Simulation summary

PBE predicts that a neutral Hf vacancy (site 1 of 2) in Hf3TiN4 [I4/mmm] (32-atom cell) has a near-Fermi-level density of states (DOS, window half-width ≈ 0.4 eV) of 0.316 states/eV per atom.
optB86b-vdW predicts that Sc substituting for Y in AlB2-type YB2 [P6/mmm] (1 in 8) has a near-Fermi-level density of states (DOS, window half-width ≈ 0.4 eV) of 0.332 states/eV per atom.
PW91 predicts that vanadium on the Ta site (site 1 of 3) in TaSiC2 [P3m1] (11.1% V doping) has a near-Fermi-level density of states (DOS, window half-width ≈ 0.4 eV) of 0.303 states/eV per atom.
r2SCAN predicts that orthorhombic TiNiSi has a near-Fermi-level density of states (DOS, window half-width ≈ 0.4 eV) of 0.463 states/eV per atom.
PBEsol gives Sb on the Sn site (SbSn) (site 1 of 3) in Au2CuSn3 [P-3m1] (16.7% Sb doping) a near-Fermi-level density of states (DOS, window half-width ≈ 0.4 eV) of 0.391 states/eV per atom.
r2SCAN+SOC gives Pb on the Ag site (PbAg) in ScAgSn [P-62m] (11.1% Pb doping) a near-Fermi-level density of states (DOS, window half-width ≈ 0.4 eV) of 0.416 states/eV per atom.
r2SCAN predicts that neutral Pd on the Hf site (PdHf) in Hf2Pd [I4/mmm] (simulation box of 27 atoms) has a near-Fermi-level density of states (DOS, window half-width ≈ 0.4 eV) of 0.702 states/eV per atom.
LDA gives Br on the Se site (BrSe) in PdTeSe [P3m1] (1 out of 9) a near-Fermi-level density of states (DOS, window half-width ≈ 0.4 eV) of 0.453 states/eV per atom.
RPBE predicts that a neutral Ta vacancy (VTa) in HfTa2Mo2C5 [C2/m] (simulation box of 30 atoms) has a near-Fermi-level density of states (DOS, window half-width ≈ 0.4 eV) of 0.368 states/eV per atom.
LDA predicts that Ru on the Fe site (RuFe) (site 2 of 3) in Fe6Co2PtNi3 [Amm2] (16.7% Ru doping) has a near-Fermi-level density of states (DOS, window half-width ≈ 0.4 eV) of 1.278 states/eV per atom, a spin polarisation of the electronic states near the Fermi level of 1.34 %, a total magnetic moment per cell of 15.04 Bohr magnetons and a largest local magnetic moment (spin contribution) of 2.365 Bohr magnetons.
PW91 gives BaSrSi12 [Amm2] a near-Fermi-level density of states (DOS, window half-width ≈ 0.4 eV) of 0.299 states/eV per atom and a SrSi6–BaSi6 mixing energy (Cmcm endmembers as reference) of 0.643 meV atom⁻¹.
WC gives a neutral C vacancy in Ti2CN [P4/mmm] (32-atom cell) a near-Fermi-level density of states (DOS, window half-width ≈ 0.4 eV) of 0.314 states/eV per atom.
PBE predicts that a neutral N interstitial defect (N_{i}) in Zr3Hg [Pm-3n] (simulation box of 32 atoms) has a near-Fermi-level density of states (DOS, window half-width ≈ 0.4 eV) of 0.801 states/eV per atom.
optB88-vdW predicts that In on the Ti site (InTi) in 1T-TiSe2 [P-3m1] (1 out of 9) has a near-Fermi-level density of states (DOS, window half-width ≈ 0.4 eV) of 0.330 states/eV per atom.
r2SCAN+rVV10 gives S [P4/mmm] a near-Fermi-level density of states (DOS, window half-width ≈ 0.4 eV) of 0.471 states/eV per atom.
r2SCAN predicts that Zn substituting for Co in CoAgAl4 [R-3m] (1 in 4) has a near-Fermi-level density of states (DOS, window half-width ≈ 0.4 eV) of 0.435 states/eV per atom.
PBE gives MnP-type PdGe (010) (slab thickness = 5.3 Å) a near-Fermi-level density of states (DOS, window half-width ≈ 0.4 eV) of 0.441 states/eV per atom.
revPBE gives W4GaS8 [F-43m] (remark: doubtful) a near-Fermi-level density of states (DOS, window half-width ≈ 0.4 eV) of 0.374 states/eV per atom.
LDA gives O on the N site (ON) in Zr2AlN MAX phase (12.5% O doping) a near-Fermi-level density of states (DOS, window half-width ≈ 0.4 eV) of 0.397 states/eV per atom.
PBE gives Ti3MoSi3Ge [Pmm2] (ε_biaxial = -2.4%, strain plane (001) in the ordered-cell basis) a near-Fermi-level density of states (DOS, window half-width ≈ 0.4 eV) of 0.628 states/eV per atom.
PBEsol gives Sb on the Si site (Sb_{Si}) in A15 V3Si [Pm-3n] (1 out of 8) a near-Fermi-level density of states (DOS, window half-width ≈ 0.4 eV) of 1.198 states/eV per atom.
PBE gives a neutral As vacancy (VAs) in In2GaAs2Sb [P-3m1] (biaxially strained by -0.8% in the (0001) plane (ordered-cell indices), supercell of 24 atoms) a near-Fermi-level density of states (DOS, window half-width ≈ 0.4 eV) of 0.422 states/eV per atom.
PBEsol predicts that Nb3CP2 [R32] (remark: doubtful) has a near-Fermi-level density of states (DOS, window half-width ≈ 0.4 eV) of 0.604 states/eV per atom.
r2SCAN predicts that TaNbN2 [Cm] has a near-Fermi-level density of states (DOS, window half-width ≈ 0.4 eV) of 0.068 states/eV per atom.